Simulation summary

At the GGA-PBE level, BaAl2 [Imma] shows an E_f of -0.2 eV/atom.
According to r²SCAN, CsRbMgPb [P4/nmm] has an E_f of -0.2 eV/atom.
According to r²SCAN+rVV10, Ca2SbCl [I41/amd] has an E_f of -1.8 eV/atom.
According to r²SCAN, BiThGeTaO8 [I-4] has an E_f of -2.7 eV/atom.
According to r²SCANh, KNO3-III has an E_f of -1.0 eV/atom. In experiments on KNO3 (niter, Pnma), the formation enthalpy is -117.76 kcal/mol (298 K).
According to GGA-PBE, CuBC4N4 [P-43m] has an E_f of 0.2 eV/atom.
At the GGA-PBE level, KCaPS4 [P21/m] shows an E_f of -1.1 eV/atom.
At the r²SCAN level, Al5MoN4 [P3m1] shows an E_f of -1.1 eV/atom.
At the r²SCAN+rVV10 level, SrTeO3 [R3c] shows an E_f of -2.1 eV/atom.
At the GGA-PBE level, LiBe2AlS4 [Pmn21] shows an E_f of -1.1 eV/atom.
At the r²SCAN+U level, Cr4O5(OH)3 [Pm] shows an E_f of -1.9 eV/atom.
At the r²SCAN level, Nd13Rh4Sb9Te4 [R3] (no spin) shows an E_f of -1.4 eV/atom.
According to r²SCAN+rVV10, BaSc2S4 [Cmcm] has an E_f of -2.3 eV/atom.
According to r²SCAN, Ca2Mg17 [R-3m] has an E_f of 0.0 eV/atom.
At the r²SCAN+U level, CaNiF5 [P-1] shows an E_f of -2.9 eV/atom.
According to r²SCAN, Ag2Zn(CO3)2 [R-3] has an E_f of -1.1 eV/atom.
According to GGA-PBE, TiN2 [I4/mcm] has an E_f of -0.7 eV/atom.
According to r²SCAN+rVV10, ClF5 [Cmc21] has an E_f of -0.7 eV/atom.
According to GGA-PBE, LaSCl [Pnma] has an E_f of -2.3 eV/atom.
At the r²SCAN+U level, LiCuMnTeO6 [P1] shows an E_f of -1.5 eV/atom.
At the r²SCAN level, Li2CuCrO4 [Imma] shows an E_f of -1.9 eV/atom.
According to r²SCAN, ThIrGe [Amm2] has an E_f of -1.0 eV/atom.
According to r²SCAN, PtCu2Au2 [I4/mmm] has an E_f of -0.1 eV/atom.
At the GGA-PBE level, LiGa4 [I4/m] shows an E_f of -0.1 eV/atom.